First-principles data

With DFT-PBEsol, we obtain for Pd diffusion along the Σ5 (210)[001] symmetric tilt grain boundary in fcc Rh (remark: the same calculation in r2SCAN missed its lab check) a migration barrier of the pair of substitutional Pd and a vacancy on Rh sites (along [001]) of 1.38 eV, a migration barrier of the pair of substitutional Pd and a vacancy on Rh sites (along [1-20]) of 1.56 eV, a migration barrier of the Pd interstitial or interstitialcy (along [001]) of 1.34 eV and a migration barrier of the Pd interstitial or interstitialcy (along [1-20]) of 1.70 eV.